Computed values

- Pt2GeSi (Pmc21), Sb substituting for Ge, 1 in 8: PET-OMat-S (machine-learned potential) substitution energy E_sub 0.79 eV
- trigonal ordered AlSe₀.₂₅S₀.₇₅ (#156), arsenic on the selenium site, 1 out of 4: optB88-vdW (remark: doubtful: it includes the strain energy of another functional's geometry) substitution energy E_sub 2.26 eV
- rhombohedral TiNbRu₄Al₂ intermetallic (#166), tin on the aluminum site, 1 out of 8: LDA (remark: doubtful: it includes the strain energy of another functional's geometry) substitution energy E_sub 0.73 eV
- chalcopyrite cadmium silicon arsenide (#122), indium on the cadmium site, 1 out of 8: r2SCAN+rVV10 (remark: doubtful: it includes the strain energy of another functional's geometry) substitution energy E_sub 0.81 eV
- tetragonal cobalt rhodite (#141), indium on the cobalt site, 1 out of 4: PBEsol substitution energy E_sub -0.63 eV
- cinnabar-type CdTe (P3121), Br substituting for Te, 1 in 12: PET-OMat-S+D3(BJ) (machine-learned potential) substitution energy E_sub -0.63 eV
- orthorhombic tungsten carbide (#71), oxygen on the carbon site, -1.5% (110) epitaxial strain, dopant fraction 1/16: PBEsol substitution energy E_sub -2.13 eV
- hexagonal titanium molybdenum sulfide (TiMoS₄) (#187), chlorine on the sulfur site (next to 3 Mo), 1 out of 16: PET-MAD-S 1.6 (machine-learned potential) (remark: doubtful: it includes the strain energy of another functional's geometry) substitution energy E_sub 0.34 eV
- trigonal ordered In₀.₂₅Ga₀.₇₅Se₀.₇₅S₀.₂₅ (#156), phosphorus on the selenium site (site 1 of 3), 1 out of 12: PBE+D3(BJ) substitution energy E_sub 1.42 eV
- beta-ZnPd (#123), indium on the palladium site, 1 out of 16: PBE substitution energy E_sub 1.76 eV
- InGaSc2N4 (P3m1), Si substituting for Ga, 1 in 4: SCAN (remark: doubtful: it includes the strain energy of another functional's geometry) substitution energy E_sub 0.04 eV
- body-centered tetragonal indium, substitutional cadmium atom, 1 out of 27: r²SCAN substitution energy E_sub 0.13 eV